Computed values

Compound, Space group, Case, Method, σ(E_ads) of H2O from the BEEF-vdW ensemble [eV], σ(E_ads) of NH3 from the BEEF-vdW ensemble [eV], σ_BEEF-vdW(ΔE_ads(H2O) − ΔE_ads(NH3)) [eV]
Ag8CdAl2, "C2/m, no. 12", "(5 1 -1) facet, slab: large", the study of adsorption in BEEF-vdW (on RPBE's structures), 0.21, 0.21, 0.03